Computed values

At the r²SCAN level, FeCo<sub>11</sub>Ni<sub>3</sub>Cu<sub>3</sub> in #157 (middle pair) shows a lattice constant a of 4.292 Å, a lattice constant c of 24.46 Å and a shortest distance between the two Fe atoms of 3.970 Å. At the HSEsol level, La<sub>2</sub>Ru<sub>3</sub>Ni in #166 shows a density of states within about 0.4 eV of the Fermi level of 0.494 states/eV per atom. At the GGA-PBEsol level, the neutral B interstitial in LaHfP<sub>2</sub> in #166 (28-site supercell) shows a density of states within about 0.4 eV of the Fermi level of 0.360 states/eV per atom. According to GGA-PBEsol, In<sub>2</sub>AlNP<sub>2</sub> in #44 has an elastic Debye temperature of 356.0 K. At the HSE06 level, Ca at the Ag position in AgSnBi in #216 (sublattice concentration 1/8) (remark: doubtful: it includes the strain energy of another functional's geometry) shows a substitution energy of -0.7 eV. According to PBEsol+SOC, the (110) face of CrNi<sub>5</sub> in #123 (film 5.2 angstroms in thickness) (remark: doubtful) has a work function of 4.9 eV. According to PET-OMAD-S (machine-learned potential), Li<sub>4</sub>ScIn<sub>3</sub>Te<sub>8</sub> in #12 has a shear modulus (Hill average) of 14.54 GPa, a Young's modulus (Hill average) of 38.76 GPa, a highest zone-centre vibration of the computed cell of 285.0 cm⁻¹, an energy of mixing from LiScTe2 and LiInTe2 in the Pnnm structure of 9.491 meV/atom, a Poisson's ratio (Hill average) of 0.333 and a longitudinal speed of sound in a polycrystal of 3.190 km/s. At the r2SCAN+SOC level, the (010) face of Ba<sub>3</sub>Ag<sub>2</sub>Sn<sub>2</sub> in #12 (film 4.9 angstroms in thickness) shows a density of states within about 0.2 eV of the Fermi level of 0.782 states/eV per atom.